Formula; Case; Method; Remark; Molecular adsorption energy (negative if bound) [eV]
m-ZrO2(-111) hydroxylated with 4.5 bridging OH nm⁻²; "tricarbonyl(trimethylenemethane)ruthenium adsorbed on a full inhibitor layer of acetylacetone (enol) (bound by Hacac + OH* → C5H7O2* + H2O; 3.0 per nm²), 1.33 nm² cell"; optB88-vdW//r²SCAN+rVV10; not checked against measurements; -0.62